Computed values

formula	space group	system	functional	remark	work function [eV]
V7Ru (100)	I4/mmm	d_slab = 10.5 Å	HSE06	-	4.83
CdSn5Se6	C2/m	(010) surface, 6.3 Å film	TM	-	4.34
Mg4Ag3Sn (11-20)	R-3m	d_slab = 11.8 Å	HSE06	-	3.95
Mg3Ir2Ag (110)	P4/mmm	d_slab = 4.5 Å	r2SCAN	-	3.43
MgSc2Hf	R-3m	(10-10) surface, 3.7 Å film	PBEsol	doubtful: a label or description may not fit the structure that was computed	3.50
TiVC (11-20)	R3m	d_slab = 7.5 Å	PBEsol	-	3.24
MgLaZn (10-10)	P-62m	d_slab = 12.7 Å	HSE06	-	2.74
RuAgCu2	-	(11-20) film, about 8 Å thick	LDA	doubtful	4.51
Zr4CuSe4S4 (001)	F-43m	d_slab = 5.2 Å	PBEsol	-	4.20
GdPt2Ge2 (100)	P4/nmm	d_slab = 8.5 Å	HSE06	-	4.24
ZrTiN (010)	C2/m	d_slab = 6.3 Å	PBEsol	-	3.11
WNi3Zn2 (101)	P4/mmm	d_slab = 10.3 Å	r²SCAN+SOC	-	4.42
FeCo3Pd2 (11-20)	P3m1	d_slab = 6.5 Å	LDA	-	4.63
MgZrSb	I4/mmm	(001) surface, 14.7 Å film	r²SCAN+SOC	-	3.48
TiRhSi (100)	Pnma	d_slab = 12.4 Å	SCAN+rVV10	-	3.50
Ni2GaS3 (010)	Cc	d_slab = 5.4 Å	r²SCAN+rVV10	-	5.61
ZrAgAl	P63/mmc	(11-20) surface, 9.1 Å film	HSE06	-	4.28
Sc3Pt2In (101)	P4/mmm	d_slab = 12.6 Å	r2SCAN	-	3.77
La3GeN (100)	P4/mbm	d_slab = 7.0 Å	PBEsol	-	2.48
MnCo4Al5 (110)	P4/mmm	d_slab = 8.0 Å	r2SCAN	doubtful	4.85
Co3Ni2 (10-11)	R-3m	d_slab = 8.5 Å	LDA	-	4.71
Rh4InSn6 (001)	I-42m	d_slab = 9.7 Å	r2SCAN	-	4.70
Ti4In3	-	(0001) surface slab, approximately 12 Å in thickness, {0001}-oriented with respect to the parent hexagonal axes	r2SCAN	-	4.34
IrPtSi (110)	F-43m	d_slab = 6.0 Å	r2SCAN	-	5.29
HfZrCoSi2	C2/m	(010) surface, 7.7 Å film	r²SCAN+rVV10	-	4.37
La8AgCu2 (010)	C2/m	d_slab = 7.7 Å	PBEsol	-	3.10
Pb8Te	-	(001) surface slab, thickness ~10 Å, Sn replacing the outermost Pb atoms	SG4	-	4.08
NiAuSn2	Pmmn	(100) surface, 7.7 Å film	PBEsol	-	4.43
YGa4	Imma	(100) surface, 8.8 Å film	rMS-RPBEl	-	3.80
TaTi2O6	P42/mnm	(001) surface, 17.9 Å film	r²SCAN+D3(BJ)-ATM	doubtful	3.18
Ag2In	-	(001) film, about 12 Å thick ({0001} on the underlying hexagonal axes), with Ga for the outermost In	r2SCAN	-	4.40
FeCo3Ga2 (110)	P4/mmm	d_slab = 6.0 Å	PBEsol	-	4.93